Computed values

* low-density a-InGaZnO<sub>4</sub> (ρ = 4.75 g/cm³), O atom (of a hydroxyl; neighbours In at 2.20 Å (which has 4 O), In at 2.25 Å (5 O), In at 2.34 Å (6 O); H at 0.972 Å; 0.97 Å from the defect) at interstitial H (charge +1; as a hydroxyl; nearest metals In at 2.5 Å, In at 2.6 Å, In at 2.7 Å, Zn at 2.9 Å and Ga at 3.2 Å), 1 eV line broadening, absolute energy scale set by the measured peak of ZnO: LAK with a full core hole on r2SCAN geometries (remark: such values missed their lab check; a learned potential made the glass) O K-edge onset energy (σ = 0.25 Mb) 533.39 eV, E<sub>centroid</sub> (O K-edge XAS, 528–548 eV) 538.99 eV, photon energy of the 1st of 2 absorption maxima at the oxygen K edge 535.2 eV, energy of the 2nd of 2 maxima in the oxygen K-edge X-ray absorption spectrum 538.2 eV
* indium gallium oxide (amorphous, 1 In per 5 Ga), O atom (neighbours Ga at 1.82 Å (which has 4 O), Ga at 1.97 Å (4 O), In at 2.10 Å (5 O); 2.28 Å from the defect) at an O vacancy (charge +2; the missing O was bonded to 1 In and 2 Ga; nearest metals Ga at 2.2 Å, In at 2.3 Å, Ga at 2.7 Å, Ga at 2.9 Å and Ga at 3.3 Å), 1 eV line broadening, absolute energy scale set by the measured peak of ZnO: r2SCAN with a full core hole (remark: such values missed their lab check; a learned potential made the glass) O K-edge onset energy (σ = 0.25 Mb) 532.44 eV, E<sub>centroid</sub> (O K-edge XAS, 528–548 eV) 538.47 eV, photon energy of the 1st of 2 absorption maxima at the oxygen K edge 534.1 eV, energy of the 2nd of 2 maxima in the oxygen K-edge X-ray absorption spectrum 537.7 eV
* a-InGaZnO (In:Ga:Zn = 1:3:2), O atom (neighbours Ga at 1.81 Å (which has 4 O), Ga at 1.86 Å (4 O), Zn at 1.97 Å (4 O)), pristine structure from quench run 6, 1 eV line broadening, absolute energy scale set by the measured peak of ZnO: LAK with a full core hole on r2SCAN geometries (remark: such values missed their lab check; a learned potential made the glass) O K-edge onset energy (σ = 0.25 Mb) 532.50 eV, E<sub>centroid</sub> (O K-edge XAS, 528–548 eV) 538.60 eV, photon energy of the 1st of 2 absorption maxima at the oxygen K edge 535.4 eV, energy of the 2nd of 2 maxima in the oxygen K-edge X-ray absorption spectrum 536.8 eV
* a-InGaZnO (In:Ga:Zn = 5:1:6), O atom (of a hydroxyl; neighbours In at 2.18 Å (which has 5 O), In at 2.26 Å (6 O), In at 2.26 Å (6 O); H at 1.032 Å; 1.03 Å from the defect) at interstitial H (charge +1; as a hydroxyl; nearest metals In at 2.4 Å, Zn at 2.5 Å, In at 2.6 Å, In at 2.7 Å and In at 3.0 Å), 1 eV line broadening, absolute energy scale set by the measured peak of ZnO: r2SCAN with a full core hole (remark: such values missed their lab check; a learned potential made the glass) O K-edge onset energy (σ = 0.25 Mb) 532.51 eV, E<sub>centroid</sub> (O K-edge XAS, 528–548 eV) 539.67 eV, photon energy of the 1st of 4 absorption maxima at the oxygen K edge 533.7 eV, energy of the 2nd of 4 maxima in the oxygen K-edge X-ray absorption spectrum 535.9 eV, hν at O K-edge XAS peak 3 of 4 538.6 eV, O K-edge XAS peak position (4th of 4 peaks) 546.8 eV
* gallium zinc oxide (amorphous, 1 Ga per 5 Zn), O atom (neighbours Ga at 1.88 Å (which has 4 O), Zn at 1.94 Å (4 O), Zn at 2.05 Å (4 O), Zn at 2.27 Å (4 O); 2.79 Å from the defect) at an O vacancy (charge +2; the missing O was bonded to 4 Zn; nearest metals Zn at 2.1 Å, Zn at 2.6 Å, Zn at 2.7 Å, Zn at 2.8 Å and Zn at 3.4 Å), 1 eV line broadening, absolute energy scale set by the measured peak of ZnO: r2SCAN with a full core hole (remark: such values missed their lab check; a learned potential made the glass) O K-edge onset energy (σ = 0.25 Mb) 531.81 eV, E<sub>centroid</sub> (O K-edge XAS, 528–548 eV) 538.67 eV, photon energy of the 1st of 4 absorption maxima at the oxygen K edge 534.8 eV, energy of the 2nd of 4 maxima in the oxygen K-edge X-ray absorption spectrum 536.5 eV, hν at O K-edge XAS peak 3 of 4 538.1 eV, O K-edge XAS peak position (4th of 4 peaks) 541.5 eV
* a-InGaZnO (In:Ga:Zn = 2:2:1), O atom (neighbours Ga at 1.83 Å (which has 4 O), Ga at 1.84 Å (4 O), In at 2.27 Å (6 O)), pristine structure from quench run 8, 1 eV line broadening, absolute energy scale set by the measured peak of ZnO: LAK with a full core hole on r2SCAN geometries (remark: such values missed their lab check; a learned potential made the glass) O K-edge onset energy (σ = 0.25 Mb) 532.01 eV, E<sub>centroid</sub> (O K-edge XAS, 528–548 eV) 538.78 eV, photon energy of the 1st of 4 absorption maxima at the oxygen K edge 534.1 eV, energy of the 2nd of 4 maxima in the oxygen K-edge X-ray absorption spectrum 536.1 eV, hν at O K-edge XAS peak 3 of 4 538.5 eV, O K-edge XAS peak position (4th of 4 peaks) 544.1 eV
* a-InGaZnO (In:Ga:Zn = 3:2:1), O atom (neighbours In at 2.15 Å (which has 6 O), In at 2.19 Å (6 O), In at 2.24 Å (6 O), In at 2.56 Å (6 O)), pristine structure from quench run 3, 1 eV line broadening, absolute energy scale set by the measured peak of ZnO: r2SCAN with a full core hole (remark: such values missed their lab check; a learned potential made the glass) O K-edge onset energy (σ = 0.25 Mb) 531.16 eV, E<sub>centroid</sub> (O K-edge XAS, 528–548 eV) 538.04 eV, photon energy of the 1st of 2 absorption maxima at the oxygen K edge 532.9 eV, energy of the 2nd of 2 maxima in the oxygen K-edge X-ray absorption spectrum 537.9 eV
* indium zinc oxide (amorphous, 1 In per 2 Zn), O atom (of those within 4 Å) whose 1s level changes most at an O vacancy (charge +2): r2SCAN with half a core hole (remark: such values missed their lab check; a learned potential made the glass; some sites aren't minima in HSE06; some sites include a lasting rearrangement of the glass) site-averaged oxygen K-edge X-ray absorption onset for the 10 atoms bound to 1 indium and 3 zinc (taken at 0.25 Mb after 1 eV broadening and calibration to the experimental peak of ZnO) 531.39 eV, 5-site average of the K-shell photoabsorption threshold E<sub>th</sub> of O in 4-fold Zn coordination (0.25 Mb crossing, 1 eV smearing, calibrated to the experimental ZnO peak position) 531.59 eV, mean O K-edge centroid energy for 31 sites (528–548 eV window, 1 eV broadening, calibrated against the experimental ZnO peak) 538.48 eV, center of gravity of the O K-edge absorption spectrum between 528 and 548 eV (broadened by 1 eV, calibrated against the measured peak of ZnO, lowest of 31 sites) 537.70 eV, center of gravity of the O K-edge absorption spectrum between 528 and 548 eV (broadened by 1 eV, calibrated against the measured peak of ZnO, highest of 31 sites) 539.05 eV, dispersion (1 s.d.) of oxygen K-edge X-ray absorption centroids across 31 sites 0.27 eV